Calculated properties

a-Ga-Zn-O (cation ratio Ga:Zn = 5:1), Ga atom (bonded to 4 O at 1.83 to 1.86 Å), no defects, quench #4 by LAK on r²SCAN geometries (remark: such values missed their lab check; a learned potential made the glass) → quadrupole coupling C_Q of ⁷¹Ga 9.0 MHz